DFT results

formula  system  functional  remark  Ead (negative values indicate attraction to the surface) [eV]
H2O2 adsorbed on hydroxylated monoclinic HfO2(-111), with 2.3 terminal OH, 2.3 bridging OH and 2.3 H2O per nm²  coverage 0.76 per nm², intact  HSE06-D3//r2SCAN+rVV10  not checked against measurements  -1.31
BuSH adsorbed on bare β-Mo2N(001)  coverage 0.69 × 10¹⁴ cm⁻², molecular state  vdW-DF2  the same calculation in r2SCAN+rVV10 missed its lab check; the surface is metastable, as it has a lower form; at best metastable, as a reacted form is lower in r2SCAN+rVV10  -1.16
C2H2 on partially silylated alpha-cristobalite SiO2(101) with 2.4 OSiMe3 and 2.4 OH per nm²  coverage 0.61 × 10¹⁴ cm⁻², molecular state  ωB97M-V//r2SCAN+rVV10  not checked against measurements; one of several forms of this termination; at best metastable, as a reacted form is lower in r2SCAN+rVV10  -0.37
Sb(OEt)3 adsorbed on hydroxylated α-Al2O3(0001), with 15.3 bridging OH per nm²  coverage 0.73 × 10¹⁴ cm⁻², molecular state  HSE06-D3//r2SCAN+rVV10  not checked against measurements  -1.56
PH3 on 2×1-reconstructed Si0.5Ge0.5(100) with both atoms of each dimer capped by one Cl  coverage 0.82 × 10¹⁴ cm⁻², molecular state  rev-vdW-DF2//r2SCAN+rVV10  not checked against measurements; one random arrangement of the alloy  -0.14
Ti(NMe2)4 adsorbed on bare AlN(10-10)  coverage 0.59 × 10¹⁴ cm⁻², molecular state  RPBE-D3//r2SCAN+rVV10  not checked against measurements; partly dissociated, with a bond stretched by over 18%  -4.44
PH3 on Mo(110) bearing a (2×1) half layer of O at threefold sites  coverage 0.89 × 10¹⁴ cm⁻², molecular state  rev-vdW-DF2  not checked against measurements  -1.07
1,3-dimethylimidazol-2-ylidene adsorbed on bare Ru(0001)  coverage 0.99 per nm², intact  r2SCAN+rVV10  this method missed its lab check  -3.11